Computed values

Q: What does RPBE//r²SCAN+rVV10 give for a neutral S atom on Si's site in clean Si(111)-2×2 with adatoms (1.54 nm² cell) (remark: r2SCAN+rVV10 missed its lab check; includes a rearrangement of the surface)?
A: The segregation energy from the sixth atomic layer to the top atomic layer (a site that bears an adatom) (negative if favourable) is -1.50 eV, the segregation energy from the sixth atomic layer to the top atomic layer (a threefold site) (negative if favourable) is -2.10 eV, the segregation energy from the sixth atomic layer to the second atomic layer (negative if favourable) is -1.06 eV and the segregation energy from the sixth atomic layer to the third atomic layer (negative if favourable) is -0.80 eV.